RPA@r2SCAN predicts that PbS2 (I4/mcm) has an E_f of -0.50 eV per atom. PET-MAD-S 1.6 (machine-learned potential) predicts that Cd6Se2TeS3 (P1) has an E_f of -0.75 eV per atom. r2SCAN gives MnFrBr2Cl (Cmcm) (remark: not the ground state) an E_f of -1.79 eV per atom. HSE06 gives Mo2InGaO6 (Pm) an E_f of -1.52 eV per atom. r2SCAN+D3(BJ)-ATM predicts that LiYSe2 (I41/amd) has an E_f of -1.97 eV per atom. r2SCAN predicts that GaIr2Y2 (Immm) has an E_f of -0.96 eV per atom. PET-OMAD-S (machine-learned potential) gives YPd2Al3 (P6/mmm) an E_f of -0.87 eV per atom. PET-MAD-S 1.6 (machine-learned potential) predicts that PbGe2Br6 (C2/m) has an E_f of -0.80 eV per atom. PBEsol predicts that Pt2RbSe3 (R-3m) has an E_f of -0.63 eV per atom. LDA predicts that RhNaCl6 (R-3) (remark: doubtful: it includes the strain energy of another functional's geometry) has an E_f of -0.89 eV per atom. PET-MAD-S 1.6 (machine-learned potential) predicts that MoVAl6 (P4/mmm) has an E_f of -0.34 eV per atom. LDA predicts that AlRhTa (Imma) (remark: doubtful: it includes the strain energy of another functional's geometry) has an E_f of -0.55 eV per atom. SevenNet-0 (machine-learned potential) predicts that ReW2TaP4 (C2) has an E_f of -0.50 eV per atom. SCAN gives HfTaGaC (P-3m1) (remark: doubtful: it includes the strain energy of another functional's geometry) an E_f of -0.69 eV per atom. PET-OMat-S (machine-learned potential) predicts that AlCoZnZr (F-43m) has an E_f of -0.39 eV per atom. HSE06 predicts that TlCdInBr6 (P312) has an E_f of -1.03 eV per atom.